| Compound | Space group | Case | Method | Result |
|---|---|---|---|---|
| Zr<sub>3</sub>Ru<sub>2</sub>Si<sub>4</sub> | C2/m | neutral H interstitial (H<sub>i</sub>), 27-atom cell | GGA-PBEsol | DOS within ~0.4 eV of E<sub>F</sub> 0.500 states/eV per atom |
| CrFe<sub>2</sub>GaC | P4/mmm | neutral Fe antisite on the Cr site (Fe<sub>Cr</sub>), 30-atom cell | r2SCAN+rVV10 | DOS within ~0.4 eV of E<sub>F</sub> 0.676 states/eV per atom; spin polarisation near the Fermi level -31.20 %; net spin magnetisation per cell 38.22 μ_B; largest on-site spin moment 2.229 μ_B |
| La6Sb3As2Te | C2/m | neutral La vacancy (next to 3 As and 3 Sb), 36-atom cell | HISS | DOS within ~0.4 eV of E<sub>F</sub> 0.121 states/eV per atom |
| CoGa<sub>2</sub>Al<sub>6</sub> | P31m | neutral Al antisite on the Ga site (Al<sub>Ga</sub>), 54-atom cell | GGA-PBEsol | DOS within ~0.4 eV of E<sub>F</sub> 0.288 states/eV per atom |
| Ta<sub>3</sub>V<sub>7</sub>Ge<sub>6</sub> | P-62m | substitutional In impurity at the Ge site (In<sub>Ge</sub>) (next to 2 Ge, 2 Ta and 7 V), 1 in 12 | r2SCAN+SOC | DOS within ~0.4 eV of E<sub>F</sub> 0.617 states/eV per atom |
| L12 Pt<sub>3</sub>Pb | - | - | rSCAN | DOS within ~0.4 eV of E<sub>F</sub> 0.319 states/eV per atom |
| Ga<sub>2</sub>AlN<sub>2</sub>P | P6<sub>3</sub>mc | substitutional C impurity at the P site (C<sub>P</sub>), 1 in 6 | r²SCAN | DOS within ~0.4 eV of E<sub>F</sub> 0.056 states/eV per atom |
| MgPd<sub>7</sub>As<sub>2</sub>Te<sub>2</sub> | I4/mmm | substitutional Si impurity at the As site (Si<sub>As</sub>), 1 in 4 | optB88-vdW | DOS within ~0.4 eV of E<sub>F</sub> 0.417 states/eV per atom |
| Pt<sub>6</sub>CuSb | Fm-3m | substitutional Bi impurity at the Sb site (Bi<sub>Sb</sub>), 1 in 4 | GAM | DOS within ~0.4 eV of E<sub>F</sub> 0.749 states/eV per atom |
| Au2Cu2SnBi | I4mm | - | GGA-PBEsol | DOS within ~0.4 eV of E<sub>F</sub> 0.342 states/eV per atom |
| V<sub>3</sub>Mo<sub>5</sub>N<sub>8</sub> | P-6m2 | substitutional In impurity at the Mo site (In<sub>Mo</sub>) (site 1 of 3), 6.67% In | HSE | DOS within ~0.4 eV of E<sub>F</sub> 0.308 states/eV per atom |
| IrCoNi<sub>2</sub>Al<sub>4</sub> | R-3m | neutral Co antisite on the Ni site (Co<sub>Ni</sub>), 32-atom cell | HSE | DOS within ~0.4 eV of E<sub>F</sub> 0.175 states/eV per atom; spin polarisation near the Fermi level 33.01 %; net spin magnetisation per cell 9.113 μ_B; largest on-site spin moment 1.567 μ_B |